Simulation summary

hexagonal BaNaSb (#194) by DFT (r2SCAN) => average volume per atom 35 Å3/atom